Calculated properties

- rhombohedral HgO₃Ti [R3c, rhombohedral]: G0W0 with spin-orbit coupling computed band gap 2.6 eV